Computed values

compound & space group & theory & average volume per atom [Å3/atom] \\
\hline
HfGa₂Al₈ & Immm, No. 71 & r2SCAN meta-GGA & 17 \\
CaCuIn & P-62m & r2SCAN meta-GGA & 22 \\
BiAuOTe & P4/nmm, No. 129 & r2SCAN meta-GGA & 21 \\
NdRh3C & Pm-3m & r2SCAN meta-GGA & 15 \\
KSbBr4 & C2/c & r2SCAN+rVV10 & 37 \\
Ag₃Zn₈ & C2/m, No. 12 & r2SCAN meta-GGA & 15 \\
Ta2Mn3Co & R-3m & r2SCAN meta-GGA & 14 \\
Sc₆Fe₂Te & Immm, No. 71 & r2SCAN meta-GGA & 21 \\
C10H6CuN6O8 & P-1 & r2SCAN+rVV10 & 10 \\
NiSBr & Pmmn & r2SCAN+rVV10 & 20 \\
Ba₃SrBe₂O₆ & P-3m1, No. 164 & r2SCAN meta-GGA & 17 \\
C₉H₅NO₃ & Pbcn, No. 60 & r2SCAN+rVV10 & 10 \\